PbRuS4 (Cmmm) was studied in MACE-MPA-0 (machine-learned potential), where its volume equals 23.1 Å³/atom.
Within PBEsol, θ-TaN (P-6m2) (+1.2% biaxial strain in the (0001) plane) (remark: without LO-TO splitting) is found to have a highest zone-center phonon frequency of 540 cm-1.